crystal; symmetry; system; method; result
SrFeRuAs2 (strontium iron ruthenium arsenide); I-4m2, #119; 99Ru nuclear gamma resonance (NGR) spectrum; r²SCAN; "Ru Mössbauer isomer shift with respect to ruthenium metal -0.48 mm/s; e²qQ for Ru 0.18 mm/s; ruthenium electric field gradient (V_zz) 2.33 ×10²¹ V/m²; (V_xx − V_yy)/V_zz at the Ru site 0.07"
Ti-Ru-Sn compound Ti3Ru2Sn3; P-62m, #189; 99Ru nuclear gamma resonance (NGR) spectrum; r²SCAN; "Ru Mössbauer isomer shift with respect to ruthenium metal -0.16 mm/s; e²qQ for Ru 0.19 mm/s; ruthenium electric field gradient (V_zz) 2.40 ×10²¹ V/m²; (V_xx − V_yy)/V_zz at the Ru site 0.00"
Sc-Ru-Pt compound Sc4RuPt2; R-3m, #166; 99Ru nuclear gamma resonance (NGR) spectrum; r²SCAN; "Ru Mössbauer isomer shift with respect to ruthenium metal -0.18 mm/s; e²qQ for Ru 0.01 mm/s"
Ru2MnSi (ruthenium manganese silicide); P4/mmm, #123; 99Ru nuclear gamma resonance (NGR) spectrum; r²SCAN; "Ru Mössbauer isomer shift with respect to ruthenium metal -0.32 mm/s; e²qQ for Ru -0.13 mm/s; ruthenium electric field gradient (V_zz) -1.62 ×10²¹ V/m²; (V_xx − V_yy)/V_zz at the Ru site 0.03"
RuIrS4 (ruthenium iridium sulfide); P2_1/c, #14; 99Ru nuclear gamma resonance (NGR) spectrum; r²SCAN; "Ru Mössbauer isomer shift with respect to ruthenium metal -0.43 mm/s; e²qQ for Ru -0.32 mm/s; ruthenium electric field gradient (V_zz) -4.18 ×10²¹ V/m²; (V_xx − V_yy)/V_zz at the Ru site 0.37"
Hf-Fe-Ru compound Hf2FeRu; P4/mmm, #123; 99Ru nuclear gamma resonance (NGR) spectrum; r²SCAN; "Ru Mössbauer isomer shift with respect to ruthenium metal -0.05 mm/s; e²qQ for Ru 0.03 mm/s"
La-Ru-Pt compound La4RuPt2; Pbam, #55; 99Ru nuclear gamma resonance (NGR) spectrum; r²SCAN; "Ru Mössbauer isomer shift with respect to ruthenium metal 0.39 mm/s; e²qQ for Ru -0.40 mm/s; ruthenium electric field gradient (V_zz) -5.11 ×10²¹ V/m²; (V_xx − V_yy)/V_zz at the Ru site 0.71"
Y2Ru3Pd; R-3m; 99Ru Mössbauer spectrum; r²SCAN; "Ru Mössbauer isomer shift with respect to ruthenium metal 0.13 mm/s; e²qQ for Ru 0.30 mm/s; ruthenium electric field gradient (V_zz) 3.93 ×10²¹ V/m²; (V_xx − V_yy)/V_zz at the Ru site 0.37"
V6RuRh; Cmmm; 99Ru Mössbauer spectrum; r²SCAN; "Ru Mössbauer isomer shift with respect to ruthenium metal 0.25 mm/s; e²qQ for Ru 0.79 mm/s; ruthenium electric field gradient (V_zz) 10.2 ×10²¹ V/m²; (V_xx − V_yy)/V_zz at the Ru site 0.04"
Mo-Fe-Ru compound Mo3Fe8Ru; P3m1, #156; 99Ru nuclear gamma resonance (NGR) spectrum; r²SCAN; "Ru Mössbauer isomer shift with respect to ruthenium metal -0.19 mm/s; e²qQ for Ru 0.04 mm/s; ruthenium electric field gradient (V_zz) 0.54 ×10²¹ V/m²; (V_xx − V_yy)/V_zz at the Ru site 0.00"
Sc-Ru-Zn compound Sc2RuZn; P4/mmm, #123; 99Ru nuclear gamma resonance (NGR) spectrum; r²SCAN; "Ru Mössbauer isomer shift with respect to ruthenium metal -0.03 mm/s; e²qQ for Ru 0.46 mm/s; ruthenium electric field gradient (V_zz) 5.89 ×10²¹ V/m²; (V_xx − V_yy)/V_zz at the Ru site 0.00"
Ca2Ru2Zn; Immm; 99Ru Mössbauer spectrum; r²SCAN; "Ru Mössbauer isomer shift with respect to ruthenium metal 0.14 mm/s; e²qQ for Ru 1.54 mm/s; ruthenium electric field gradient (V_zz) 19.9 ×10²¹ V/m²; (V_xx − V_yy)/V_zz at the Ru site 0.05"
rubidium ruthenate; Pnma, #62; 99Ru nuclear gamma resonance (NGR) spectrum; r²SCAN; "Ru Mössbauer isomer shift with respect to ruthenium metal 0.46 mm/s; e²qQ for Ru 0.06 mm/s; ruthenium electric field gradient (V_zz) 0.77 ×10²¹ V/m²; (V_xx − V_yy)/V_zz at the Ru site 0.19"
Ca2Ru2Si2B; C2/m, #12; 99Ru nuclear gamma resonance (NGR) spectrum; r²SCAN; "Ru Mössbauer isomer shift with respect to ruthenium metal -0.11 mm/s; e²qQ for Ru 0.45 mm/s; ruthenium electric field gradient (V_zz) 5.79 ×10²¹ V/m²; (V_xx − V_yy)/V_zz at the Ru site 0.38"
SrRuPF; P4/nmm, #129; 99Ru nuclear gamma resonance (NGR) spectrum; r²SCAN; "Ru Mössbauer isomer shift with respect to ruthenium metal -0.37 mm/s; e²qQ for Ru 0.40 mm/s; ruthenium electric field gradient (V_zz) 5.17 ×10²¹ V/m²; (V_xx − V_yy)/V_zz at the Ru site 0.00"
V-Fe-Ru compound V6Fe5Ru; Immm, #71; 99Ru nuclear gamma resonance (NGR) spectrum; r²SCAN; "Ru Mössbauer isomer shift with respect to ruthenium metal 0.34 mm/s; e²qQ for Ru 0.04 mm/s; ruthenium electric field gradient (V_zz) 0.53 ×10²¹ V/m²; (V_xx − V_yy)/V_zz at the Ru site 0.19"
Ru2AlSi (ruthenium aluminum silicide); Fm-3m, #225; 99Ru nuclear gamma resonance (NGR) spectrum; r²SCAN; "Ru Mössbauer isomer shift with respect to ruthenium metal -0.43 mm/s; e²qQ for Ru 0.00 mm/s"
LaNiRuP2 (lanthanum nickel ruthenium phosphide); I-4m2, #119; 99Ru nuclear gamma resonance (NGR) spectrum; r²SCAN; "Ru Mössbauer isomer shift with respect to ruthenium metal -0.29 mm/s; e²qQ for Ru -0.08 mm/s; ruthenium electric field gradient (V_zz) -1.06 ×10²¹ V/m²; (V_xx − V_yy)/V_zz at the Ru site 0.00"
Ti-Ru-Rh-Zn compound TiRuRhZn; F-43m, #216; 99Ru nuclear gamma resonance (NGR) spectrum; r²SCAN; "Ru Mössbauer isomer shift with respect to ruthenium metal -0.33 mm/s; e²qQ for Ru 0.00 mm/s"
La2Ni3RuSb4 (lanthanum nickel ruthenium antimonide); P-4m2, #115; 99Ru nuclear gamma resonance (NGR) spectrum; r²SCAN; "Ru Mössbauer isomer shift with respect to ruthenium metal -0.59 mm/s; e²qQ for Ru -0.51 mm/s; ruthenium electric field gradient (V_zz) -6.55 ×10²¹ V/m²; (V_xx − V_yy)/V_zz at the Ru site 0.00"
Y3RuO7; Amm2; 99Ru Mössbauer spectrum; r²SCAN; "Ru Mössbauer isomer shift with respect to ruthenium metal 0.10 mm/s; e²qQ for Ru 0.48 mm/s; ruthenium electric field gradient (V_zz) 6.23 ×10²¹ V/m²; (V_xx − V_yy)/V_zz at the Ru site 0.34"
La-Ni-Ru compound La4NiRu2; Fdd2, #43; 99Ru nuclear gamma resonance (NGR) spectrum; r²SCAN; "Ru Mössbauer isomer shift with respect to ruthenium metal 0.05 mm/s; e²qQ for Ru -0.74 mm/s; ruthenium electric field gradient (V_zz) -9.53 ×10²¹ V/m²; (V_xx − V_yy)/V_zz at the Ru site 0.16"
Ba3RuO6; P21/c; 99Ru Mössbauer spectrum; r²SCAN; "Ru Mössbauer isomer shift with respect to ruthenium metal 0.32 mm/s; e²qQ for Ru -0.86 mm/s; ruthenium electric field gradient (V_zz) -11.1 ×10²¹ V/m²; (V_xx − V_yy)/V_zz at the Ru site 0.05"
LaRuB4; Pbam; 99Ru Mössbauer spectrum; r²SCAN; "Ru Mössbauer isomer shift with respect to ruthenium metal -0.27 mm/s; e²qQ for Ru 0.47 mm/s; ruthenium electric field gradient (V_zz) 6.07 ×10²¹ V/m²; (V_xx − V_yy)/V_zz at the Ru site 0.19"